* low-density amorphous structure of InGaZnO4 at 5.53 grams per cubic centimetre, Ga atom (neighbours O at 1.79, 1.85, 1.85 and 1.91 Å; nearest metal Ga at 3.13 Å; 4.39 Å from the defect) at an O vacancy (charge +1; the missing O was bonded to 1 In and 2 Ga; nearest metals Ga at 1.7 Å, In at 1.8 Å, Ga at 2.5 Å, Zn at 3.4 Å and In at 3.4 Å): LAK on r2SCAN geometries (remark: not checked against measurements; a learned potential made the glass; the isotropic part lacks core polarization; this form is never the stable one in HSE06) isotropic ⁶⁹Ga hyperfine coupling 52.7 MHz, principal ⁶⁹Ga hyperfine value (smallest in size) 49.6 MHz, principal ⁶⁹Ga hyperfine value (middle in size) 50.0 MHz, principal ⁶⁹Ga hyperfine value (largest in size) 58.5 MHz
* amorphous indium gallium oxide with an atomic In:Ga ratio of 1:5, Ga atom (neighbours O at 1.85, 1.90, 1.91, 1.98 and 2.13 Å; nearest metal Ga at 2.91 Å; 5.05 Å from the defect) at an O vacancy holding one H (charge 0; as H on metal; the missing O was bonded to 1 In and 3 Ga; nearest metals Ga at 1.9 Å, Ga at 2.1 Å, In at 2.3 Å, Ga at 2.3 Å and In at 3.5 Å): r²SCAN (remark: not checked against measurements; a learned potential made the glass; it may ionize in a larger cell; this method's Ga and In couplings were 30 to 70% too small in two measured radicals; the isotropic part lacks core polarization; this form is never the stable one in HSE06) isotropic ⁶⁹Ga hyperfine coupling 142 MHz, principal ⁶⁹Ga hyperfine value (smallest in size) 138 MHz, principal ⁶⁹Ga hyperfine value (middle in size) 138 MHz, principal ⁶⁹Ga hyperfine value (largest in size) 151 MHz
* amorphous gallium zinc oxide with an atomic Ga:Zn ratio of 1:1, Ga atom (neighbours O at 1.83, 1.85 and 1.87 Å; nearest metal Zn at 2.88 Å; 1.8 Å from the defect) with the most spin in its sphere at an O vacancy (charge +1; the missing O was bonded to 1 Ga and 2 Zn; nearest metals Ga at 1.8 Å, Zn at 2.1 Å, Zn at 2.2 Å, Ga at 2.9 Å and Ga at 3.3 Å): LAK on r2SCAN geometries (remark: not checked against measurements; a learned potential made the glass; the isotropic part lacks core polarization; this form is never the stable one in HSE06) isotropic ⁶⁹Ga hyperfine coupling 1090 MHz, principal ⁶⁹Ga hyperfine value (smallest in size) 1044 MHz, principal ⁶⁹Ga hyperfine value (middle in size) 1050 MHz, principal ⁶⁹Ga hyperfine value (largest in size) 1175 MHz
* amorphous gallium zinc oxide with an atomic Ga:Zn ratio of 2:1, Ga atom (neighbours O at 1.81, 1.84, 1.86 and 1.87 Å; nearest metal Zn at 2.78 Å; 5.83 Å from the defect) at an O vacancy holding one H (charge 0; as H on metal; the missing O was bonded to 2 Ga and 1 Zn; nearest metals Zn at 1.9 Å, Ga at 2.0 Å, Ga at 2.5 Å, Ga at 2.7 Å and Ga at 3.2 Å): HSE06 on r2SCAN geometries (remark: not checked against measurements; a learned potential made the glass; this method's Ga and In couplings were 30 to 70% too small in two measured radicals; the isotropic part lacks core polarization; this form is never the stable one in HSE06) isotropic ⁶⁹Ga hyperfine coupling 54.8 MHz, principal ⁶⁹Ga hyperfine value (smallest in size) 52.0 MHz, principal ⁶⁹Ga hyperfine value (middle in size) 52.1 MHz, principal ⁶⁹Ga hyperfine value (largest in size) 60.4 MHz
* amorphous indium gallium zinc oxide with an atomic ratio of In:Ga:Zn = 1:3:2, Ga atom (neighbours O at 1.85, 1.89 and 1.92 Å; nearest metal Ga at 2.85 Å; 1.82 Å from the defect) with the most spin in its sphere at an O vacancy holding one H (charge 0; as H on metal; the missing O was bonded to 2 Ga and 1 Zn; nearest metals Ga at 1.7 Å, Ga at 1.8 Å, Zn at 2.0 Å, Ga at 3.5 Å and Zn at 3.6 Å): LAK on r2SCAN geometries (remark: not checked against measurements; a learned potential made the glass; the isotropic part lacks core polarization; this form is never the stable one in HSE06) isotropic ⁶⁹Ga hyperfine coupling 3033 MHz, principal ⁶⁹Ga hyperfine value (smallest in size) 2946 MHz, principal ⁶⁹Ga hyperfine value (middle in size) 2947 MHz, principal ⁶⁹Ga hyperfine value (largest in size) 3205 MHz
* amorphous indium gallium oxide with an atomic In:Ga ratio of 2:1, Ga atom (neighbours O at 1.82, 1.84, 1.84 and 1.88 Å; nearest metal In at 3.05 Å; 4.82 Å from the defect) at an O vacancy (charge +1; the missing O was bonded to 2 In and 2 Ga; nearest metals Ga at 1.8 Å, Ga at 1.9 Å, In at 2.6 Å, In at 2.9 Å and Ga at 3.4 Å): LAK on r2SCAN geometries (remark: not checked against measurements; a learned potential made the glass; the isotropic part lacks core polarization; this form is never the stable one in HSE06) isotropic ⁶⁹Ga hyperfine coupling 82.0 MHz, principal ⁶⁹Ga hyperfine value (smallest in size) 78.0 MHz, principal ⁶⁹Ga hyperfine value (middle in size) 78.4 MHz, principal ⁶⁹Ga hyperfine value (largest in size) 89.7 MHz
* amorphous gallium zinc oxide with an atomic Ga:Zn ratio of 1:2, Ga atom (neighbours O at 1.83, 1.86 and 1.90 Å; nearest metal Zn at 2.94 Å; 1.75 Å from the defect) with the most spin in its sphere at an O vacancy (charge +1; the missing O was bonded to 1 Ga and 3 Zn; nearest metals Ga at 1.7 Å, Zn at 1.8 Å, Zn at 2.6 Å, Zn at 2.6 Å and Zn at 3.5 Å): r²SCAN (remark: not checked against measurements; a learned potential made the glass; this method's Ga and In couplings were 30 to 70% too small in two measured radicals; the isotropic part lacks core polarization; this form is never the stable one in HSE06) isotropic ⁶⁹Ga hyperfine coupling 1770 MHz, principal ⁶⁹Ga hyperfine value (smallest in size) 1701 MHz, principal ⁶⁹Ga hyperfine value (middle in size) 1702 MHz, principal ⁶⁹Ga hyperfine value (largest in size) 1906 MHz
* amorphous gallium zinc oxide with an atomic Ga:Zn ratio of 5:1, Ga atom (neighbours O at 1.82, 1.86, 1.89 and 1.89 Å; nearest metal Ga at 3.08 Å; 3.97 Å from the defect) at an O vacancy (charge +1; the missing O was bonded to 3 Ga and 1 Zn; nearest metals Ga at 1.6 Å, Ga at 1.9 Å, Zn at 2.6 Å, Ga at 2.8 Å and Ga at 3.6 Å): LAK on r2SCAN geometries (remark: not checked against measurements; a learned potential made the glass; the isotropic part lacks core polarization; this form is never the stable one in HSE06) isotropic ⁶⁹Ga hyperfine coupling 72.6 MHz, principal ⁶⁹Ga hyperfine value (smallest in size) 68.9 MHz, principal ⁶⁹Ga hyperfine value (middle in size) 69.1 MHz, principal ⁶⁹Ga hyperfine value (largest in size) 79.7 MHz